Computed values

formula	space group	theory	bulk modulus K [GPa]	experiment
ZnSiN2	Pca21	r²SCAN	216	-
CsLuO₂	I-42d	r²SCAN	45	-
Ba8Sr7Eu(O2)16	P1	r²SCAN	77	-
LiAl₇O₂N₆	Pmc2₁	r²SCAN	171	-
Ta₂Nb₄SbS₇	Pm	r²SCAN	81	-
MAX-phase Ti₂GaN	-	r²SCAN	172	bulk modulus 189 GPa (hexagonal, fit to compression data up to about 50 GPa)
Co₂NiGe₃	Pnma	r²SCAN	153	-
La₄Ti₃O₁₂	P-3	r²SCAN	149	-
CdZn2Sn3O9	P3c1	r²SCAN	189	-
Hf₂TiSi₂	P4/mbm	r²SCAN	151	-
CaFeMoSb₂(PO₄)₆	R3	r2SCAN+U	72	-
Sc3CoSi2	Pnma	r²SCAN	87	-
CaHf15O31	P1	r²SCAN	201	-
KYSiS₄	P2₁	r2SCAN+rVV10	30	-
Y₂Tc₃Ga	P6₃/mmc	r²SCAN	150	-
W3Ge	P4/nmm	r²SCAN	262	-